## CdAg2Na2Br6 in C2/m
r²SCAN with spin–orbit coupling results
VB spin splitting: 0.00 meV
spin-splitting coefficient α_VB: 0.00 eV Å
conduction-band spin splitting: 0.00 meV
conduction-band spin-splitting coefficient α: 0.00 eV Å

## SnRbSeS2 in P-1
r²SCAN with spin–orbit coupling results
VB spin splitting: 0.00 meV
spin-splitting coefficient α_VB: 0.00 eV Å
conduction-band spin splitting: 0.00 meV
conduction-band spin-splitting coefficient α: 0.00 eV Å

## C5H13ClN2O2 in P2_1
r²SCAN with spin–orbit coupling results
VB spin splitting: 8 meV
conduction-band spin splitting: 0.00 meV

## NbO5P in Pna2_1
r²SCAN with spin–orbit coupling results
VB spin splitting: 0.00 meV
conduction-band spin splitting: 0.00 meV

## YLi2NaCl6 in R3
r²SCAN with spin–orbit coupling results
VB spin splitting: 4 meV
spin-splitting coefficient α_VB: 0.07 eV Å
conduction-band spin splitting: 18 meV
conduction-band spin-splitting coefficient α: 0.09 eV Å

## TlIF4 in C2/c
r²SCAN with spin–orbit coupling results
VB spin splitting: 0.00 meV
spin-splitting coefficient α_VB: 0.00 eV Å
conduction-band spin splitting: 0.00 meV
conduction-band spin-splitting coefficient α: 0.00 eV Å

## Ba2SrU3N8 in R3m
r²SCAN with spin–orbit coupling results
VB spin splitting: 9 meV
conduction-band spin splitting: 0.00 meV

## ZnCsBP2O8 in P-1
r²SCAN with spin–orbit coupling results
VB spin splitting: 0.00 meV
spin-splitting coefficient α_VB: 0.00 eV Å
conduction-band spin splitting: 0.00 meV
conduction-band spin-splitting coefficient α: 0.00 eV Å